bare Mo(110) versus AlN(0001), with NH2 on three in four of the top Al atoms and NH3 on the rest, initial uptake of MoO2Cl2 after the inhibitor acetylacetone (enol) (100 Pa; a layer with a one-molecule gap in each cell wherever it stays), precursor partial pressure 10 Pa by transition-state theory on rev-vdW-DF2//r2SCAN+rVV10 (no better than guessing on published processes) (remark: this method missed its lab check on sticking probabilities; first steps on ideal surfaces, not a film's selectivity; the limits are for a further step that takes 1 s or no time; this approach missed its lab check on selectivity; uptake on AlN is rough; uptake on Mo(110) may be too high) -> lower limit of log10 of the uptake rate on Mo(110) over that on AlN (250 °C) 3.9, lower limit of log10 of the uptake rate on Mo(110) over that on AlN (400 °C) 4.4, lower limit of log10 of the uptake rate on Mo(110) over that on AlN (550 °C) 0.2, upper limit of log10 of the uptake rate on Mo(110) over that on AlN (250 °C) 7.1, upper limit of log10 of the uptake rate on Mo(110) over that on AlN (400 °C) 6.8, upper limit of log10 of the uptake rate on Mo(110) over that on AlN (550 °C) 6.6